Calculated properties

[DD-r2SCANH] Cs2TlVSe4 [I-42m], at 1 GPa: calculated bandgap energy = 2.86 eV
[HSE06] TiAg5 [P-62m], on the lattice of ScAg5: calculated bandgap energy = 0.00 eV
[r2SCAN] CaPbTi2O6 [P4mm]: calculated bandgap energy = 2.36 eV
[DD-RSH-CAM] In2Al3GaAs4P2 [Cm]: calculated bandgap energy = 1.48 eV
[SCAN] Au2CaGeSe2Te2 [C2] (remark: doubtful: the cells may differ in a second way, such as a distortion that only some of them made, so their differences needn't come from the stated change): calculated bandgap energy = 1.47 eV
[r2SCAN] Cs3Li3As2 [R-3m]: calculated bandgap energy = 1.51 eV
[HSE12+SOC] Cu3Au-type VIr3, at 6 GPa: calculated bandgap energy = 0.00 eV
[SCAN] ScZr2Al [I-4m2]: calculated bandgap energy = 0.00 eV
[r2SCAN] BeZnTeS [Pm]: calculated bandgap energy = 1.66 eV
[GFN1-xTB (tight binding)] B3N2P [C222], at 3 GPa: calculated bandgap energy = 3.56 eV
[HSE06] Hf2NbAg [P4/mmm]: calculated bandgap energy = 0.00 eV
[r2SCAN+SOC] RbAgAsCl6 [C2], on the lattice of KAgAsCl6: calculated bandgap energy = 0.00 eV
[HSE06] CaBe5P4 [P-3m1]: calculated bandgap energy = 1.12 eV
[HSE06] LaTaN2Se [P4mm]: calculated bandgap energy = 1.33 eV
[HSE12] 4H-SiC: calculated bandgap energy = 3.48 eV; vs measured: band gap = 3.25 eV (4H, 300 K)
[r2SCAN+D3(BJ)] Cu2TeBr6 [R-3], +1.2% uniaxial strain along [1-100]: calculated bandgap energy = 1.40 eV
[vdW-DF-cx] AlNiCu [P4mm]: calculated bandgap energy = 0.00 eV
[revTPSS] CdZn3Se3Te [Pmm2], +2.4% uniaxial strain along [010]: calculated bandgap energy = 0.93 eV
[r2SCAN50] LuGaSe2 [R-3m]: calculated bandgap energy = 3.17 eV
[HSE06] V2PdSi2 [Immm], on the lattice of Ti2PdSi2: calculated bandgap energy = 0.00 eV
[HSE06] Sn3SiO8 [R-3]: calculated bandgap energy = 3.07 eV
[CAM-B3LYP] wurtzite BP [P63mc], +1.6% uniaxial strain along [11-20], other dimensions held: calculated bandgap energy = 4.72 eV; vs measured: unstrained BP (adamantine, F-43m): band gap = 2.0 eV (300 K)
[HSE06+D3(BJ)] TiPtS2Se2 [P3m1], -2% uniaxial strain along [1-100]: calculated bandgap energy = 0.22 eV
[HSE06] MgHg3Te4 [P-4m2]: calculated bandgap energy = 0.60 eV